Simulation summary

Calculations on Cd₆HfO₈ (Fm3̄m) with HLE16 yield a direction-averaged hole mass mh (harmonic mean) of 1.203 mₑ.
Calculations on NaCl-type NaBr (-1% axial strain in the [110] direction) with r²SCAN yield a direction-averaged hole mass mh (harmonic mean) of 1.034 mₑ, a ΔE vs. the undeformed cell of 0.074 meV per atom and a uniaxial stress (tension positive) of -0.342 GPa.
With r2SCAN+D3(BJ)+SOC, we obtain for MgZnSeTe (Cc) a direction-averaged hole mass mh (harmonic mean) of 0.393 mₑ and a ΔE_mix vs. I4̄2d Zn₂SeTe and I4̄2d Mg₂SeTe of 12.59 meV per atom.
Calculations on NaCa₄B₃N₆ (Im3̄m) with GGA-PBEsol yield a direction-averaged hole mass mh (harmonic mean) of 0.765 mₑ, a shear modulus (VRH average) of 49.29 GPa, a polycrystalline Young's modulus (Hill) of 124.9 GPa, a C11 of 204.4 GPa and a C12 of 31.74 GPa.